First-principles data

A selenium-on-sulfur substitution (next to 1 Ag, 3 Ba and 2 Bi) in BiAg5Ba2S6 (C2/m) (1-in-18 replacement) was studied in HSE06 (remark: doubtful: it includes the strain energy of another functional's geometry), where its substitution energy E_sub equals 0.03 eV. Within SevenNet-0 (machine-learned potential), an iron-on-cobalt substitution in CoCr3Nb2 (R-3m) (1-in-4 replacement) is found to have a substitution energy E_sub of -0.05 eV. Within r²SCAN+D3(BJ), an arsenic-on-silicon substitution (next to 4 Ir and 1 Si) in RhIr3La2Si4 (C222) (1-in-12 replacement) is found to have a substitution energy E_sub of 0.68 eV. Within r2SCAN, a germanium-on-aluminum substitution in AlZn2Ca4 (R-3m) (1-in-4 replacement) is found to have a substitution energy E_sub of -0.88 eV. Within LAK, a lead-on-antimony substitution (site 1 of 2) in Ca8Sb5Te (I-4) (1-in-10 replacement) (remark: doubtful: it includes the strain energy of another functional's geometry) is found to have a substitution energy E_sub of 1.42 eV. Within HSE06, a hafnium-on-zirconium substitution (13-fold site) in Sn2Zr6O (P4/mnc) (1-in-24 replacement) is found to have a substitution energy E_sub of 0.34 eV. Within r2SCAN, a gold-on-palladium substitution (next to 2 Mn, 2 Ni and 8 Pd) in NiPd6Mn (P4/mmm) (1-in-24 replacement) (remark: doubtful: the cells may be in different spin or electronic states, so their differences needn't come from the stated change) is found to have a substitution energy E_sub of -0.28 eV. Y substituting for Sr in SrMg2Bi2 (P-1) (1 in 5) was studied in PBEsol, where its substitution energy E_sub equals 1.40 eV. A phosphorus-on-selenium substitution (site 4 of 5) in Hf4S3Se5 (P3m1) (1-in-20 replacement) was studied in PET-OMat-S+D3(BJ) (machine-learned potential), where its substitution energy E_sub equals 1.89 eV. A zinc-on-silicon substitution in Ni2MgSi2 (I4/mmm) (1-in-10 replacement) was studied in r2SCAN, where its substitution energy E_sub equals 0.93 eV. Within r²SCAN+SOC, a strontium-on-calcium substitution in Au2CaBa (P4/mmm) (1-in-8 replacement) is found to have a substitution energy E_sub of 0.15 eV. Within rVV10, a tin-on-molybdenum substitution in 2H-molybdenum diselenide (1-in-8 replacement) (remark: doubtful) is found to have a substitution energy E_sub of 4.11 eV. Within HSE06, a zirconium-on-yttrium substitution in In2YKCl6 (R3) (1-in-4 replacement) (remark: doubtful: it includes the strain energy of another functional's geometry) is found to have a substitution energy E_sub of 2.77 eV. A potassium-on-strontium substitution in Pd6SrSb4 (P-6m2) (1-in-6 replacement) was studied in PBEsol, where its substitution energy E_sub equals 1.56 eV. V substituting for Cd (site 3 of 4) in Cd4Hg3Te7 (C2) (1 in 8) was studied in LDA (remark: doubtful: it includes the strain energy of another functional's geometry), where its substitution energy E_sub equals 1.74 eV. Within HSE06, a hafnium-on-zirconium substitution in AuZr2B2 (Cmmm) (1-in-12 replacement) is found to have a substitution energy E_sub of 0.10 eV. Bi substituting for Sn in Ca3PtGa3Sn2 (P31m) (1 in 6) was studied in PET-MAD-S 1.6 (machine-learned potential), where its substitution energy E_sub equals -0.35 eV. A calcium-on-potassium substitution in tetragonal potassium niobate (1-in-8 replacement) was studied in MACE-MPA-0 (machine-learned potential), where its substitution energy E_sub equals -2.41 eV. Pb substituting for In in MgPd3In3 (R-3m) (1 in 12) was studied in LDA (remark: doubtful: it includes the strain energy of another functional's geometry), where its substitution energy E_sub equals 0.78 eV. Within LDA, In substituting for B in NaBTiO4 (I-4) (1 in 5) (remark: doubtful: it includes the strain energy of another functional's geometry) is found to have a substitution energy E_sub of 3.70 eV. A titanium-on-silicon substitution in 1T-silicon ditelluride (1-in-9 replacement) was studied in HSE06 (remark: doubtful: it includes the strain energy of another functional's geometry), where its substitution energy E_sub equals -2.22 eV. Within SevenNet-l3i5 (machine-learned potential), a selenium-on-sulfur substitution in Mg4STe3 (Pmn21) (1-in-4 replacement) is found to have a substitution energy E_sub of 0.31 eV. Within SOGGA, Mg substituting for Li in LiCl2 (P-1) (1 in 8) (remark: doubtful: it includes the strain energy of another functional's geometry) is found to have a substitution energy E_sub of -0.46 eV. An arsenic-on-zinc substitution in zinc aluminate spinel (Fd-3m) (1-in-4 replacement) was studied in HSE06, where its substitution energy E_sub equals 5.38 eV.